Simulation summary

According to r²SCAN+D3(BJ)+SOC, In-site Cd (CdIn) in CuIn [P63/mmc] (1 in 12) (remark: doubtful) has a D(E) averaged from about 0.4 eV below to about 0.4 eV above EF of 0.357 states/eV per atom. At the GGA-PBEsol level, the (001) facet of PbTe2 [Pnnm] (4.7 Å film) shows an electron affinity of 3.69 eV. At the HSE06 hybrid DFT level, the (110) facet of Cd2OS [Cmc21] (10.5 Å film) (remark: doubtful: the cells may differ in a second way, such as a distortion that only some of them made, so their differences needn't come from the stated change) shows a theoretical Eg^dir of 1.738 eV. According to r2SCAN meta-GGA, AlGa4P5 [R3m] has a ΔHf of -0.57 eV/atom. According to HSE06 hybrid DFT, neutral antisite Ga on the In sublattice (GaIn) (next to 2 P and 2 Sb) in Ga3In2P2Sb3 [Cm] (30-atom cell, from the pure elements) (remark: doubtful: it includes the strain energy of another functional's geometry) has an energy of formation of -0.04 eV. According to PET-OMAD-S (machine-learned potential), neutral antisite In on the Ti sublattice (InTi) (next to 2 In and 10 Ti) in InTi5 [P-62m] (36-atom cell, In-rich) has an energy of formation of -0.42 eV. According to HSEsol, the (11-20) facet of C2SeTeZr4 [P-6m2] (5.2 Å film) (remark: doubtful: it includes the strain energy of another functional's geometry) has a surface energy per unit area of 2.05 J m⁻². According to HSE06 hybrid DFT, Hf substituting for Bi in BiAlF6 [R-3] (1 in 4) (remark: doubtful: it includes the strain energy of another functional's geometry) has a substitution energy of -3.96 eV.